We ran PW91 on a two-dimensional structure of indium monotelluride (both in-plane lattice constants changed by +1%) and found that its calculated bandgap energy is 1.2 eV.
When Cd2 S3 Te3 Zn4 in Cm ((001)-plane biaxial strain: +3%) is calculated with DFT-r2SCAN, the directionally averaged hole effective mass (harmonic mean) is 0.300 m0, the energy difference ΔE with respect to the unstrained lattice is 10.60 meV per atom and the mean in-plane stress σ_∥ (positive = tensile) is 2.176 GPa.
We ran DFT (LDA) on ordered Sn0.375Si0.625 in R3m and found that its calculated bandgap energy is 0.0 eV.
When a two-dimensional structure of ordered Sc2Te1.5Se1.5 is calculated with WC (remark: doubtful: it includes the strain energy of another functional's geometry), the heat of formation is -1.4 eV/atom.